Computed values

compound, system, functional, remark, "shortest Bi–O bond length, q = +2 [Å]", displacement of Bi from the lattice site in charge state +2 [Å]
B-Nb₂O₅, Nb-site Bi, DFT-HSE06, this charge state isn't settled, 1.98, 0.23